Computed values

Crystal	Space group	Case	Functional	Remark	Result
Al1 Rh1	Pm-3m	using the CoAl cell parameters	PBEsol	-	mean nearest-neighbor separation 2.445 Å; Rh-site bond length averaged over the 8 nearest neighbours 2.445 Å
Cr3 Ga1 P1	P-42$_{1}$m	-	PBEsol	-	density 6.424 g/cc; mean nearest-neighbor separation 2.288 Å; lattice parameter a 5.300 Å; unit cell dimension c 4.723 Å; Ga-site bond length averaged over the 14 nearest neighbours 2.811 Å
Mg1 Na2 Sn1	P6$_{3}$/mmc	+3% (0001) biaxial strain	PBEsol+SOC	-	calculated bandgap 0.00 eV
C1 N3 Nb4	Pm-3m	-	PET-OMat-S (machine-learned potential)	-	longitudinal sound velocity v$_{l}$ (polycrystalline) 7.331 km/s; isotropic aggregate V$_{S}$ 3.775 km/s; Debye temperature (elastic) 563.2 K
Co1 Fe1	Fd-3m	-	RPBE	doubtful	density of states within about 0.4 eV of the Fermi energy 1.150 states/eV per atom
Ba1 O6 Pb1 Sn1 Ti1	F-43m	+1.2% uniaxial strain parallel to [001]	PBE	-	density 7.413 g/cc; mean nearest-neighbor separation 2.174 Å; shortest O–neighbor distance in the first coordination shell 1.978 Å; largest O–ligand distance in the first coordination shell 2.110 Å; average lateral strain -0.334 %
Ga1 In3 S2 Se2	R3m	+1% (0001) biaxial strain	PBE+D3(BJ)	doubtful	directionally averaged hole effective mass (harmonic mean) 0.316 mₑ
K2CuAs	Cmcm	-	PBEsol	-	average volume per atom 27.1 A^3/atom
As1 Ga1 In1 P1	Pmn2$_{1}$	-	PBEsol+D3(BJ)	-	calculated bandgap 0.31 eV
TiAlAs2	P-4m2	-	BLYP	-	net spin moment 0.24 μB per atom
Cd1 N2 Si1	R3m	-	r2SCAN	-	average volume per atom 12.2 A^3/atom
TaVO5	Pm	at 12 GPa	GW (G0W0@PBEsol)	-	calculated bandgap 2.69 eV